Computed values

formula, space group, system, method, remark, result
3C-silicon carbide, -, carbon monovacancy, HSE06, shallow levels aren't counted, highest stable charge 2 e; lowest stable charge 0 e
cubic yttria, -, calcium at the yttrium position, HSE06, the host may rearrange around Ca_Y(+1); shallow levels aren't counted, highest stable charge 1 e
anatase titanium dioxide, -, pair made of aluminum at the titanium position and niobium at the titanium position, HSE06, the host may rearrange around Al_Ti–Nb_Ti(+2); shallow levels aren't counted, highest stable charge 2 e
beta-Si3N4, P63/m, Hf on Si's site next to a vacancy of N, HSE06, shallow levels aren't counted, highest stable charge 3 e; lowest stable charge -3 e